Computed values

When ordered Hg0.6Zn0.4Te in I-4m2 is calculated with Stillinger-Weber (force field), the bulk modulus K is 46 GPa.
When Y2ZnGeN4 in I-4 is calculated with PBEsol, the bulk modulus K is 135 GPa.